DFT results

[r2SCAN+D3(BJ)] (110)-oriented ZrGe surface (Pnma, No. 62), 3.4 Å thick film: mean density of states in a window of roughly ±0.2 eV centred on EF = 0.758 states/eV per atom
[r2SCAN] SnGeTe3 (Ima2, No. 46): mean density of states in a window of roughly ±0.2 eV centred on EF = 0.358 states/eV per atom
[HSE06] (11-20)-oriented CaPdCuGa surface (R3m, No. 160), 12.8 Å thick film: mean density of states in a window of roughly ±0.2 eV centred on EF = 0.409 states/eV per atom
[BEEF-vdW] Hf3TaS2Se6 (P2/m, No. 10), 2D sheet, 2L (remark: doubtful): mean density of states in a window of roughly ±0.2 eV centred on EF = 0.374 states/eV per atom
[r2SCAN+rVV10] (110)-oriented NiCuZnAl surface (P4mm, No. 99), 4.1 Å thick film: mean density of states in a window of roughly ±0.2 eV centred on EF = 0.580 states/eV per atom
[PBEsol] TiIrO4, (110) surface slab, ~9 Å slab cut parallel to the {100} planes of the tetragonal parent structure: mean density of states in a window of roughly ±0.2 eV centred on EF = 0.556 states/eV per atom
[HISS] Ti4AuIn3 (P4/mmm), (110) surface, 6.2 Å film: mean density of states in a window of roughly ±0.2 eV centred on EF = 0.616 states/eV per atom
[EV93] (100)-oriented BaCu2P2 surface (P4/nmm, No. 129), 8.5 Å thick film: mean density of states in a window of roughly ±0.2 eV centred on EF = 0.442 states/eV per atom
[rVV10] Zr2NbTe6 (C2/m), sheet, 1 layer: mean density of states in a window of roughly ±0.2 eV centred on EF = 0.573 states/eV per atom
[HSE06] SrPtCuAl5 (Imm2), (010) surface, 7.3 Å film (remark: doubtful): mean density of states in a window of roughly ±0.2 eV centred on EF = 0.509 states/eV per atom
[HSE06] (10-10)-oriented NiIn6Bi2 surface (P-62m, No. 189), 20.6 Å thick film (remark: doubtful): mean density of states in a window of roughly ±0.2 eV centred on EF = 0.365 states/eV per atom
[r2SCAN] (100)-oriented LaNiCuSi2 surface (I-4m2, No. 119), 8.2 Å thick film: mean density of states in a window of roughly ±0.2 eV centred on EF = 0.706 states/eV per atom
[r2SCAN+rVV10] (10-10)-oriented CoMoAs2 surface (P63/mmc, No. 194), 14.8 Å thick film: mean density of states in a window of roughly ±0.2 eV centred on EF = 0.616 states/eV per atom
[PBEsol] Hf2TaAu (P4/mmm): mean density of states in a window of roughly ±0.2 eV centred on EF = 0.894 states/eV per atom, avg. Fermi velocity vF = 4.292 10⁵ m/s, C11 = 172.4 GPa, C12 = 172.4 GPa, C13 = 136.6 GPa, C33 = 156.5 GPa
[r2SCAN] CsFe2Se3 (Cmcm), (110) surface, 7.4 Å film: mean density of states in a window of roughly ±0.2 eV centred on EF = 0.510 states/eV per atom, DOS spin polarization near EF = 90.66 %, largest local magnetic moment (spin contribution) = 2.323 Bohr magnetons
[r2SCAN] (110)-oriented TiCu8 surface (I4/mmm, No. 139), 10.9 Å thick film: mean density of states in a window of roughly ±0.2 eV centred on EF = 0.699 states/eV per atom
[HSE06] (10-10)-oriented La3RhPt2Sn3 surface (P-62m, No. 189), 19.7 Å thick film: mean density of states in a window of roughly ±0.2 eV centred on EF = 0.286 states/eV per atom
[r2SCAN] (001)-oriented MgSc3In surface (Cmcm, No. 63), 4.6 Å thick film: mean density of states in a window of roughly ±0.2 eV centred on EF = 1.293 states/eV per atom
[PBEsol] (101)-oriented La4RhPd surface (P4/mcc, No. 124), 7.1 Å thick film: mean density of states in a window of roughly ±0.2 eV centred on EF = 1.228 states/eV per atom
[LDA] (100)-oriented Ti2NiAl surface (I4/mmm, No. 139), 8.2 Å thick film: mean density of states in a window of roughly ±0.2 eV centred on EF = 1.034 states/eV per atom
[PBEsol] (10-10)-oriented SrAu2In surface (P63/mmc, No. 194), 12.4 Å thick film: mean density of states in a window of roughly ±0.2 eV centred on EF = 0.518 states/eV per atom
[rev-vdW-DF2] (110)-oriented WIr5Al4 surface (P4/mmm, No. 123), 4.1 Å thick film: mean density of states in a window of roughly ±0.2 eV centred on EF = 0.843 states/eV per atom
[LDA] (10-10)-oriented Zr2N surface (P-3m1, No. 164), 11.3 Å thick film: mean density of states in a window of roughly ±0.2 eV centred on EF = 1.049 states/eV per atom
[HSE06] (11-20)-oriented Mo4C3 surface (R3m, No. 160), 7.5 Å thick film: mean density of states in a window of roughly ±0.2 eV centred on EF = 0.359 states/eV per atom